Computed values

Formula  Space group  Case  Functional  Remark  Result
BN  No. 216  Na(B), q = -2, without phonon-carrier scattering  HSE06 (partly with r2SCAN force constants) + T-matrix and Boltzmann transport  the same calculation in r2SCAN missed its lab check on dopants that give free carriers; the defect's scattering is probably a little low  defect concentration at which κ_latt(300 K) is 10% below its defect-free value 3.1e+18 cm⁻³; defect concentration at which κ_latt(300 K) is 50% below its defect-free value 5.8e+19 cm⁻³
β-Si3N4  -  B(Si), q = -1, without phonon-carrier scattering, orientational average  HSE06 (partly with r2SCAN force constants) + T-matrix and Boltzmann transport  the same calculation in r2SCAN missed its lab check on dopants that give free carriers; the defect's scattering is probably a little low; this method makes the pure crystal's conductivity far too high; a defect's relative effect may be much too large  defect concentration at which κ_latt(300 K) is 10% below its defect-free value 4.8e+19 cm⁻³; defect concentration at which κ_latt(300 K) is 50% below its defect-free value 8.1e+20 cm⁻³
diamond (C)  -  Cr(C), charge-neutral, N↑ − N↓ = 2  PBEsol (partly with r2SCAN force constants) + T-matrix and Boltzmann transport  the same calculation in r2SCAN missed its lab check; leaves out scattering by the defect's spin or reorientation; from a small supercell, whose images affect the defect strongly  defect concentration at which κ_latt(300 K) is 10% below its defect-free value 1.5e+18 cm⁻³; defect concentration at which κ_latt(300 K) is 50% below its defect-free value 2.2e+19 cm⁻³
AlAs  -  Ge(Al), q = +1, without phonon-carrier scattering  PBEsol (partly with r2SCAN force constants) + T-matrix and Boltzmann transport  the same calculation in r2SCAN missed its lab check on dopants that give free carriers; the defect's scattering is probably a little low  defect concentration at which κ_latt(300 K) is 10% below its defect-free value 2.1e+19 cm⁻³; defect concentration at which κ_latt(300 K) is 50% below its defect-free value 2.8e+20 cm⁻³
AlN  -  Cl(N), isotropic average, charge-neutral defect, Cl displaced from the lattice site after relaxation  HSE06 (partly with r2SCAN force constants) + T-matrix and Boltzmann transport  the same calculation in r2SCAN missed its lab check; the change in the bonds probably reaches beyond the atoms calculated  defect concentration at which κ_latt(300 K) is 10% below its defect-free value 1.5e+18 cm⁻³; defect concentration at which κ_latt(300 K) is 50% below its defect-free value 2.6e+19 cm⁻³
zinc-blende InP  F-43m  Li on In's site, charge -2, no free-carrier scattering  PBEsol (partly with r2SCAN force constants) + T-matrix and Boltzmann transport  the same calculation in r2SCAN missed its lab check on dopants that give free carriers; the defect's scattering is probably a little low; the change in the bonds probably reaches beyond the atoms calculated  defect concentration at which κ_latt(300 K) is 10% below its defect-free value 3e+18 cm⁻³; defect concentration at which κ_latt(300 K) is 50% below its defect-free value 4.4e+19 cm⁻³
alpha-Al2O3  R-3c  W on Al's site, neutral, 3 unpaired electrons, averaged over directions  HSE06 (partly with r2SCAN force constants) + T-matrix and Boltzmann transport  the same calculation in r2SCAN missed its lab check; leaves out scattering by the defect's spin or reorientation; may not be converged in the phonon mesh  defect concentration at which κ_latt(300 K) is 10% below its defect-free value 1.4e+19 cm⁻³; defect concentration at which κ_latt(300 K) is 50% below its defect-free value 2.6e+20 cm⁻³
4H-SiC  No. 186  Fe(Si), 4H, Si(h) site, charge state -1, 5 unpaired electrons, free-carrier scattering neglected, directionally averaged  PBEsol (partly with r2SCAN force constants) + T-matrix and Boltzmann transport  the same calculation in r2SCAN missed its lab check on dopants that give free carriers; the defect's scattering is probably a little low; leaves out scattering by the defect's spin or reorientation  defect concentration at which κ_latt(300 K) is 10% below its defect-free value 5.3e+18 cm⁻³; defect concentration at which κ_latt(300 K) is 50% below its defect-free value 1.1e+20 cm⁻³
zinc-blende Ge0.5Si0.5  -  Cr(Ge), chemically ordered model, uncharged defect, 2 unpaired e⁻  PBEsol (partly with r2SCAN force constants) + T-matrix and Boltzmann transport  the same calculation in r2SCAN missed its lab check; leaves out scattering by the defect's spin or reorientation; from a small supercell, whose images affect the defect strongly; the real, disordered material conducts heat much less well  defect concentration at which κ_latt(300 K) is 10% below its defect-free value 4.7e+18 cm⁻³; defect concentration at which κ_latt(300 K) is 50% below its defect-free value 7e+19 cm⁻³
c-BP  -  As(B), uncharged  r2SCAN + T-matrix and Boltzmann transport  this method missed its lab check; rough, as its electronic state depends on the k-points  defect concentration at which κ_latt(300 K) is 10% below its defect-free value 1.2e+18 cm⁻³; defect concentration at which κ_latt(300 K) is 50% below its defect-free value 2.6e+19 cm⁻³
wurtzite ZnO  P63mc  P on O's site, charge -1, no free-carrier scattering, averaged over directions  HSE06 (partly with r2SCAN force constants) + T-matrix and Boltzmann transport  the same calculation in r2SCAN missed its lab check on dopants that give free carriers; the defect's scattering is probably a little low; the change in the bonds probably reaches beyond the atoms calculated  defect concentration at which κ_latt(300 K) is 10% below its defect-free value 1.8e+19 cm⁻³; defect concentration at which κ_latt(300 K) is 50% below its defect-free value 3.2e+20 cm⁻³
wurtzite BeO  -  F(O), q = +1, without phonon-carrier scattering, orientational average  HSE06 (partly with r2SCAN force constants) + T-matrix and Boltzmann transport  the same calculation in r2SCAN missed its lab check on dopants that give free carriers; the defect's scattering is probably a little low  defect concentration at which κ_latt(300 K) is 10% below its defect-free value 1.8e+19 cm⁻³; defect concentration at which κ_latt(300 K) is 50% below its defect-free value 2.3e+20 cm⁻³
diamond cubic Si  Fd-3m  Ir on Si's site, charge +1, no free-carrier scattering  PBEsol (partly with r2SCAN force constants) + T-matrix and Boltzmann transport  the same calculation in r2SCAN missed its lab check on dopants that give free carriers; from a small supercell, whose images affect the defect strongly  defect concentration at which κ_latt(300 K) is 10% below its defect-free value 1.6e+18 cm⁻³; defect concentration at which κ_latt(300 K) is 50% below its defect-free value 4.6e+19 cm⁻³
ZnInGaO4  No. 160  As(In), ordered approximant, +2 charged defect, excl. free-carrier scattering, directional avg.  HSE06 (partly with r2SCAN force constants) + T-matrix and Boltzmann transport  the same calculation in r2SCAN missed its lab check on dopants that give free carriers; the defect's scattering is probably a little low; the real, disordered material conducts heat much less well  defect concentration at which κ_latt(300 K) is 10% below its defect-free value 6e+19 cm⁻³
GaN  -  Rh(Ga), q = +2, without phonon-carrier scattering, orientational average  PBEsol (partly with r2SCAN force constants) + T-matrix and Boltzmann transport  the same calculation in r2SCAN missed its lab check on dopants that give free carriers; the defect's scattering is probably a little low; from a small supercell, whose images affect the defect strongly  defect concentration at which κ_latt(300 K) is 10% below its defect-free value 7.6e+18 cm⁻³; defect concentration at which κ_latt(300 K) is 50% below its defect-free value 1.3e+20 cm⁻³
MgO  -  Cu(Mg), q = -1, without phonon-carrier scattering  PBEsol (partly with r2SCAN force constants) + T-matrix and Boltzmann transport  the same calculation in r2SCAN missed its lab check on dopants that give free carriers; the defect's scattering is probably a little low  defect concentration at which κ_latt(300 K) is 10% below its defect-free value 3.7e+19 cm⁻³; defect concentration at which κ_latt(300 K) is 50% below its defect-free value 5.7e+20 cm⁻³
bixbyite In2O3  -  Au(In), +2 charge state on the S6 indium site, excluding phonon scattering by free carriers  HSE06 (partly with r2SCAN force constants) + T-matrix and Boltzmann transport  the same calculation in r2SCAN missed its lab check on dopants that give free carriers; the defect's scattering is probably a little low  defect concentration at which κ_latt(300 K) is 10% below its defect-free value 1.2e+20 cm⁻³
β-Ga2O3  -  Sc(Ga), charge-neutral defects at octahedral gallium sites, mean over crystal directions  HSE06 (partly with r2SCAN force constants) + T-matrix and Boltzmann transport  the same calculation in r2SCAN missed its lab check  defect concentration at which κ_latt(300 K) is 10% below its defect-free value 4.6e+20 cm⁻³
diamond-cubic Ge  Fd-3m  Al on Ge's site, charge -1, no free-carrier scattering  PBEsol (partly with r2SCAN force constants) + T-matrix and Boltzmann transport  the same calculation in r2SCAN missed its lab check on dopants that give free carriers; the host's gap nearly or wholly closes in this functional  defect concentration at which κ_latt(300 K) is 10% below its defect-free value 5.8e+19 cm⁻³; defect concentration at which κ_latt(300 K) is 50% below its defect-free value 9.7e+20 cm⁻³
zinc-blende GaAs  F-43m  interstitial Zn, charge +2, no free-carrier scattering  r2SCAN + T-matrix and Boltzmann transport  this method missed its lab check on dopants that give free carriers; the defect's scattering is probably a little low  defect concentration at which κ_latt(300 K) is 10% below its defect-free value 9.1e+18 cm⁻³; defect concentration at which κ_latt(300 K) is 50% below its defect-free value 1.5e+20 cm⁻³
zinc-blende BAs  -  copper substituting for boron, -2 charge state, excluding phonon scattering by free carriers  PBEsol (partly with r2SCAN force constants) + T-matrix and Boltzmann transport  the same calculation in r2SCAN missed its lab check on dopants that give free carriers  defect concentration at which κ_latt(300 K) is 10% below its defect-free value 5.7e+17 cm⁻³; defect concentration at which κ_latt(300 K) is 50% below its defect-free value 6.2e+18 cm⁻³
GaP  -  Zr(Ga), q = +1, without phonon-carrier scattering  HSE06 (partly with r2SCAN force constants) + T-matrix and Boltzmann transport  the same calculation in r2SCAN missed its lab check on dopants that give free carriers; the defect's scattering is probably a little low; from a small supercell, whose images affect the defect strongly  defect concentration at which κ_latt(300 K) is 10% below its defect-free value 2e+18 cm⁻³; defect concentration at which κ_latt(300 K) is 50% below its defect-free value 3.5e+19 cm⁻³
rutile SnO2  No. 136  H(i), q = +1, without phonon-carrier scattering, orientational average  r2SCAN + T-matrix and Boltzmann transport  this method missed its lab check on dopants that give free carriers; the defect's scattering is probably a little low  defect concentration at which κ_latt(300 K) is 10% below its defect-free value 8.7e+19 cm⁻³